r2SCAN+rVV10 predicts that melt-quenched amorphous antimony-sulfur (46 at.% Sb and 54 at.% S) (remark: a learned potential made the glass; this method failed its lab check; its conductivities tend to be low) has a κAF(300 K) of 0.190 W/m·K and a thermal diffusivity (300 K) of 0.140 mm²/s.
r2SCAN+rVV10 predicts that melt-quenched amorphous La16.7Ta16.7O66.7 (remark: a learned potential made the glass; this method failed its lab check; its conductivities tend to be low) has a κAF(300 K) of 0.692 W/m·K and a thermal diffusivity (300 K) of 0.313 mm²/s.
r2SCAN+rVV10 predicts that melt-quenched amorphous germanium-arsenic-tellurium-selenium (32 at.% Ge, 12 at.% As, 28 at.% Te and 28 at.% Se) (remark: a learned potential made the glass; this method failed its lab check; its conductivities tend to be low) has a κAF(300 K) of 0.143 W/m·K and a thermal diffusivity (300 K) of 0.111 mm²/s.
r2SCAN+rVV10 gives melt-quenched amorphous Ta22.5Al5.7Ba3.5O68.3 (remark: a learned potential made the glass; this method failed its lab check; its conductivities tend to be low) a κAF(300 K) of 0.616 W/m·K and a thermal diffusivity (300 K) of 0.288 mm²/s.
r2SCAN+rVV10 predicts that melt-quenched amorphous silicon-arsenic-tellurium (27 at.% Si, 20 at.% As and 53 at.% Te) (remark: a learned potential made the glass; this method failed its lab check; its conductivities tend to be low) has a κAF(300 K) of 0.117 W/m·K and a thermal diffusivity (300 K) of 0.101 mm²/s.
r2SCAN+rVV10 gives amorphous La/Nb-doped TiO2 (13 cation % La and 8 cation % Nb) (remark: a learned potential made the glass; this method failed its lab check; its conductivities tend to be low) a κAF(300 K) of 1.07 W/m·K and a thermal diffusivity (300 K) of 0.417 mm²/s.
r2SCAN+rVV10 predicts that amorphous B45Si32P23 oxide (remark: a learned potential made the glass; the cells have voids; this method failed its lab check; its conductivities tend to be low) has a κAF(300 K) of 0.712 W/m·K and a thermal diffusivity (300 K) of 0.417 mm²/s.
r2SCAN+rVV10 predicts that amorphous Ti82Al18 oxide (remark: a learned potential made the glass; this method failed its lab check; its conductivities tend to be low) has a κAF(300 K) of 1.23 W/m·K and a thermal diffusivity (300 K) of 0.468 mm²/s.